Computed values

crystal; space group; system; experimental value; method; remark; result
Ni₂AlB₂; Cmmm; -; -; DFT-r2SCAN; -; ΔH_f -0.24 eV/atom
ZrTiGe₂O₈; I-4m2; 1 + 1 superlattice; -; GW (G₀W₀@r2SCAN); -; calculated bandgap 4.70 eV
TiAlB₄; P6/mmm; 2 + 2 superlattice; -; DFT-r2SCAN; -; volume per atom 8.5 Å^3/atom
Ba₂SrBi₂; P-3m1; -; -; DFT-HSE06; -; calculated bandgap 0.57 eV
Ta2Ti2WRu3; P4mm; 2 + 2 superlattice; -; DFT-PBEsol; -; volume per atom 15.2 Å^3/atom
Bi₂O₃; P-3m1; -; Bi2O3 (α, P21/c): Debye temperature 316 K; SevenNet-0 (machine-learned potential); -; "elastic stiffness constant C44 38.76 GPa; ν_H 0.403; longitudinal sound velocity v_l (polycrystalline) 3.789 km/s; S-wave velocity of the polycrystalline material 1.530 km/s; Debye temperature from elastic wave velocities 206.1 K"
Pt₂Pd₂SiGe; P4mm; 1 + 1 superlattice; -; DFT (LDA); -; DOS within ~0.4 eV of E_F 0.208 states/eV per atom
Ge₂SeTe; -; 2D slab, two layers, parallel, Se over a deeper Ge; -; HSEsol; -; calculated bandgap 0.00 eV
Nb6GeSb; P-4m2; 2 + 2 superlattice; -; DFT-PBEsol; -; volume per atom 17.3 Å^3/atom
SrMg₂P₂; I4/mmm; -; -; DFT-PBEsol; -; ΔH_f -0.85 eV/atom
Ca₆Mg₂CN; P4/mmm; 1 + 1 superlattice; -; DFT-r2SCAN; -; "volumetric mass density 1.992 g/cm3; mean nearest-neighbor separation 2.730 Å; lattice constant a 5.091 Å; lattice parameter c 10.13 Å; avg. distance from N to its 6 NNs 2.520 Å; avg. distance from C to its 6 NNs 2.563 Å"
Sc2Pt2Pd2ZnCd; P-4m2; 2 + 2 superlattice; -; DFT-r2SCAN; -; DOS within ~0.4 eV of E_F 0.415 states/eV per atom
V₆PdPt; P-4m2; 2 + 2 superlattice; -; DFT-HSE06; -; calculated bandgap 0.00 eV
TaCoNiSi3; R3m; -; -; SevenNet-l3i5 (machine-learned potential); doubtful: it relaxed to a cell whose proportions differ from the given one's by over 8%; "elastic stiffness constant C44 49.07 GPa; ν_H 0.388; longitudinal sound velocity v_l (polycrystalline) 5.480 km/s; S-wave velocity of the polycrystalline material 2.347 km/s; Debye temperature from elastic wave velocities 326.5 K"
TiNbMoCu; Pmmm; 2 + 2 superlattice; -; DFT-PBEsol; -; volume per atom 15.1 Å^3/atom
Hf₂OsAl₃; P6₃/mmc; -; -; DFT (LDA); doubtful: it includes the strain energy of another functional's geometry; ΔH_f -0.58 eV/atom